## GaInO4Zn (space group P2/m, #10), Mg–O complex (Mg_{Zn}–O_{i}), Ga and Zn ordered in rows, charge +1, spin 1/2, about Cs symmetry, nucleus: In with 6 O at 2.08 to 2.24 Å, 2.23 Å from the atom with the most spin, mean of 2 alike
PBEsol on HSE06 geometries results
indium-115 quadrupole coupling constant eQV_zz/h: 187 MHz
spin-up minus spin-down electron count in the atom's Voronoi cell: -0.001 electrons

## bixbyite In2O3, Co-on-In substitution, charge 0, spin 2, on the In site with 6 O at a mean 2.18 Å, about S6 symmetry, nucleus: In with 6 O at 2.13 to 2.23 Å, 3.31 Å from the atom with the most spin, mean of 6 alike
DD-PBE0 on HSE06 geometries results
indium-115 quadrupole coupling constant eQV_zz/h: 115 MHz
spin-up minus spin-down electron count in the atom's Voronoi cell: 0.001 electrons